We ran DFT-PBEsol on NaLiNb2O6 [R3, rhombohedral] and found that its computed energy band gap is 3.16 eV.
When Ag2FCl [P4/mmm] is calculated with LAK, the hole conductivity effective mass (directional harmonic mean) is 0.732 m₀.
When Fe2OSe [Cmmm, orthorhombic] (+2% biaxial strain parallel to (001), zero out-of-plane strain) is calculated with PET-OMat-S (machine-learned potential), the strain-induced change in total energy is 11.24 meV atom⁻¹ and the mean in-plane normal stress in the tension-positive convention is 5.104 GPa.
We ran DFT (r2SCAN) on Ni7AuIn4 [P2/m, monoclinic] and found that its formation energy is -0.06 eV atom⁻¹.
When TlSr2AsCl2 [P-6m2, hexagonal] (at the lattice parameters of KSr2AsCl2) is calculated with DFT-PBEsol, the electronic density of states near the Fermi level (within about 0.2 eV) is 0.487 states/eV per atom.
When CoNiGeSi [Pmc21] is calculated with MACE-MPA-0 (machine-learned potential), the volume is 12.6 Å3/atom.
When Pb2ZrTiO6 [P4mm, tetragonal] is calculated with DFT-PBE, the relative energy vs. the P4/mmm polymorph is -47.45 meV atom⁻¹.
We ran DFT (r2SCAN) on β′-AgZn (under biaxial strain of -2% in the (001) plane) (remark: doubtful) and found that its strain-induced change in total energy is 4.602 meV atom⁻¹.